DFT results

With r2SCAN meta-GGA, we obtain for HfN₂Zn (P3m1) a polycrystalline shear modulus in the Voigt-Reuss-Hill approximation of 93.81 GPa, a Hill Young's modulus E_H of 243.4 GPa, a stiffness matrix element C11 of 379.3 GPa, a stiffness matrix element C12 of 137.6 GPa and a stiffness matrix element C13 of 96.74 GPa.
With r2SCAN meta-GGA, we obtain for Au₆SnSr₂ (Fm-3m) a computed electronic band gap of 0.00 eV.
With HSE06 hybrid DFT, we obtain for K₄NiPdSe₄ (C2/m) (on the lattice of K4NiPdTe4) an average nearest-neighbor distance of 2.883 Å and a ⟨d⟩ from the Se site to its 2 NNs of 2.511 Å.
With evGW0@r²SCAN, we obtain for Ca2Ga2O5 (Ima2) (+2% biaxial strain in the (001) plane) a computed electronic band gap of 4.04 eV.
Calculations on K2In2S3Te (C2) with DFT (PBEsol) yield a mean atomic volume of 31.2 Å3/atom.
With r2SCAN meta-GGA, we obtain for O₅Sc₂Sr₂ (P4/mmm) (-0.75% biaxial strain in the (100) plane) an energy relative to the unstrained structure of 0.495 meV per atom and an average in-plane stress (tensile positive) of -0.781 GPa.
Calculations on HgCd3Se2Te2 (R3m) with DFT-LDA (remark: doubtful: it includes the strain energy of another functional's geometry) yield an E_f of -0.32 eV/atom.
Calculations on LuPO4 (I41/a) with HSE06 hybrid DFT yield a ρ_calc of 7.126 g/cm3, an average nearest-neighbor distance of 1.670 Å, a lattice parameter along the a axis of 4.772 Å, a unit-cell edge length c of 11.05 Å and a ⟨d⟩ from the P site to its 4 NNs of 1.541 Å. Measurements on LuPO4 (I41/amd) find a density of 6.53 g/cm³.
With HSE06+D3(BJ), we obtain for C₁₆H₂₂O₈ (P-1) (at 3 GPa) (remark: without LO-TO splitting) a highest phonon wavenumber at q = 0 (without LO–TO splitting) of 3209 cm^-1.
With LDA (VWN), we obtain for Ta2W3Mo4 (P-3m1) a density of states N(E) averaged over approximately E_F ± 0.2 eV of 0.444 states/eV per atom.
Calculations on Ba₃FeMn₂O₉ (P3m1) (+1.5% biaxial strain in the (0001) plane, other dimensions held) with r2SCAN meta-GGA yield a computed electronic band gap of 0.00 eV.
Calculations on CaInPtSn (Cmc2₁) (at 2 GPa) with DFT (PBEsol) yield a mean atomic volume of 21.6 Å3/atom.
Calculations on O₅SbSrV (P-1) (-2% biaxial strain in the (100) plane) with SevenNet-0 (machine-learned potential) yield an energy relative to the unstrained structure of 2.397 meV per atom and an average in-plane stress (tensile positive) of -1.238 GPa.
Calculations on Ag₃In₂Sn₃ (R-3m) with HISS (remark: doubtful: it relaxed to a cell whose proportions differ from the given one's by over 8%) yield a computed electronic band gap of 0.00 eV.
Calculations on Sr2IrO4 (I4/mmm) with DFT (PBEsol) yield an E_f of -2.02 eV/atom.
Calculations on Mn₄Pt₇ (P-1) with PET-OMat-S (machine-learned potential) (remark: not the ground state) yield a lowest q = 0 optical phonon frequency ν_opt (minus sign if imaginary) of 57.94 cm^-1.
With r2SCAN meta-GGA, we obtain for HgPtSr₂ (R3m) a density of states N(E) averaged over approximately E_F ± 0.2 eV of 0.538 states/eV per atom.
With HSE06+D3(BJ), we obtain for S₇Se₃TaTi₄ (P3m1) (on the lattice of TaSn4S7Se3) a density of states N(E) averaged over approximately E_F ± 0.4 eV of 0.317 states/eV per atom.
With DFT (PBEsol), we obtain for PS₂Sc₄Si (Cccm) a mean atomic volume of 18.1 Å3/atom.
With DFT-LDA, we obtain for α-silver gallium oxide (R-3m) an average electron effective mass of 0.36 mₑ.
With rigid-ion Morse (force field), we obtain for BaEr₂MnO₅ (Immm) a mean atomic volume of 14.2 Å3/atom.
Calculations on Rb2LiAsF6 (Fm-3m) (-2.4% uniaxial strain along [001]) with DFT (PBEsol) yield a computed min. direct gap of 4.873 eV.
Calculations on Co₂NiTi (P4/mmm) with DFT (PBEsol) yield an E_f of -0.36 eV/atom.
Calculations on AlW7 (P4/mmm) with EAM (force field) yield an incompressibility of 246 GPa.